{"formula": "HfMoO4", "sg": "C2/m, #12", "xc": "r2SCAN meta-GGA", "largest atomic moment [μB]": 0.37, "magnetisation [T]": 0.00, "lead of parallel spins over the best other order [meV per magnetic atom]": -9}
{"formula": "CoCu47Sn16", "sg": "Cm, #8", "xc": "r2SCAN meta-GGA", "largest atomic moment [μB]": 1.59, "magnetisation [T]": 0.00, "size of the spin polarisation at Fermi level [%]": 0.00, "lead of parallel spins over the best other order [meV per magnetic atom]": -11}
{"formula": "Sr2BiRuO6", "sg": "C2/m, #12", "xc": "r2SCAN+rVV10", "largest atomic moment [μB]": 1.59, "magnetisation [T]": 0.00, "lead of parallel spins over the best other order [meV per magnetic atom]": -37}
{"formula": "Nb2Fe3Co", "sg": "P6_3/mmc, #194", "xc": "r2SCAN meta-GGA", "largest atomic moment [μB]": 2.62, "magnetisation [T]": 1.27, "size of the spin polarisation at Fermi level [%]": 18, "lead of parallel spins over the best other order [meV per magnetic atom]": 4}
{"formula": "RbPd4S2", "sg": "Cmmm, #65", "xc": "r2SCAN meta-GGA", "remark": "the magnetic order is undecided", "largest atomic moment [μB]": 0.05, "magnetisation [T]": 0.02, "size of the spin polarisation at Fermi level [%]": 8, "lead of parallel spins over the best other order [meV per magnetic atom]": 0.0}
{"formula": "Mn2Fe3Ga3", "sg": "Pmmm, #47", "xc": "r2SCAN meta-GGA", "largest atomic moment [μB]": 3.16, "magnetisation [T]": 1.52, "size of the spin polarisation at Fermi level [%]": 19, "lead of parallel spins over the best other order [meV per magnetic atom]": 34}
{"formula": "Mn2Pd4InSn", "sg": "R-3m", "xc": "r2SCAN meta-GGA", "largest atomic moment [μB]": 4.21, "magnetisation [T]": 0.79, "size of the spin polarisation at Fermi level [%]": 8, "lead of parallel spins over the best other order [meV per magnetic atom]": 16}
{"formula": "MnFe4Ga", "sg": "P3m1", "xc": "r2SCAN meta-GGA", "largest atomic moment [μB]": 2.65, "magnetisation [T]": 2.00, "size of the spin polarisation at Fermi level [%]": 5, "lead of parallel spins over the best other order [meV per magnetic atom]": 40}
{"formula": "Zr6GaC4", "sg": "Cmcm, #63", "xc": "r2SCAN meta-GGA", "remark": "the magnetic order is undecided", "largest atomic moment [μB]": 0.05, "magnetisation [T]": 0.02, "size of the spin polarisation at Fermi level [%]": 0.00}
{"formula": "Fe3Ir2", "sg": "I4/mmm, #139", "xc": "r2SCAN meta-GGA", "largest atomic moment [μB]": 3.33, "magnetisation [T]": 1.27, "size of the spin polarisation at Fermi level [%]": 10, "lead of parallel spins over the best other order [meV per magnetic atom]": -16}
{"formula": "Pb31VSe32", "sg": "Pm-3m, #221", "xc": "r2SCAN+rVV10", "remark": "the magnetic order is undecided", "largest atomic moment [μB]": 2.66, "magnetisation [T]": 0.02, "lead of parallel spins over the best other order [meV per magnetic atom]": -1}
{"formula": "AgCr(SO4)2", "sg": "C2/m, #12", "xc": "r2SCAN+rVV10", "largest atomic moment [μB]": 2.40, "magnetisation [T]": 0.00, "lead of parallel spins over the best other order [meV per magnetic atom]": -4}
{"formula": "hexagonal MnNiGa", "sg": "P6_3/mmc, #194", "xc": "r2SCAN meta-GGA", "largest atomic moment [μB]": 3.75, "magnetisation [T]": 1.20, "size of the spin polarisation at Fermi level [%]": 3, "lead of parallel spins over the best other order [meV per magnetic atom]": 76}
{"formula": "Ag8Mg3Ga4MoF28", "sg": "Pm, #6", "xc": "r2SCAN meta-GGA", "largest atomic moment [μB]": 1.68, "magnetisation [T]": 0.00, "lead of parallel spins over the best other order [meV per magnetic atom]": -27}
{"formula": "FeV15Si8O56", "sg": "R3, #146", "xc": "r2SCAN meta-GGA", "remark": "the magnetic order is undecided", "largest atomic moment [μB]": 2.16, "magnetisation [T]": 0.03, "lead of parallel spins over the best other order [meV per magnetic atom]": 0.0}
{"formula": "pseudobrookite cobalt dititanate", "xc": "r2SCAN+rVV10", "largest atomic moment [μB]": 2.47, "magnetisation [T]": 0.00, "lead of parallel spins over the best other order [meV per magnetic atom]": -24}